{"formula": "cubic La2TiCoS6", "sg": "#225", "xc": "SevenNet-l3i5 (machine-learned potential)", "cell volume per atom [Å^3/atom]": 20}
{"formula": "Ga5AlSb6", "sg": "C222", "xc": "DFT-PBE", "computed band gap [eV]": 0.0}
{"formula": "monoclinic IrNiCu2", "sg": "#8", "xc": "DFT-PBEsol", "⟨d⟩ from the Ir site to its 12 NNs [angstrom]": 2.568}
{"formula": "Sr2RuNbO6", "sg": "I4/m", "case": "-1.5% biaxial strain in the (001) plane", "xc": "DFT-PBE", "cell volume per atom [Å^3/atom]": 13}
{"formula": "hexagonal WSTe", "sg": "#186", "xc": "PBE+D3(BJ)", "ΔEf [eV per atom]": -0.5}
{"formula": "monoclinic ordered Ga0.5Al0.5P", "sg": "#8", "case": "(001) biaxial strain, ε∥ = +1.6%, ε⊥ = 0", "xc": "DFT-PBEsol", "average nearest-neighbour interatomic distance [angstrom]": 2.380, "minimum first-shell coordination distance d_min of Ga [angstrom]": 2.377, "longest Ga bond length in the first coordination shell [angstrom]": 2.390}
{"formula": "orthorhombic YSc2N3", "sg": "#63", "case": "-0.75% uniaxial strain parallel to [010]", "xc": "DFT-PBE", "computed lowest direct bandgap [eV]": 0.551}
{"formula": "tetragonal AgCoAl", "sg": "#107", "case": "ε_biax = +1.5% in the (001) plane", "xc": "DFT-PBEsol", "mean density of states in a window of roughly ±0.2 eV centred on EF [states/eV per atom]": 0.483, "strain energy Es [meV/atom]": 2.894, "average in-plane stress (tensile positive) [GPa]": 2.273}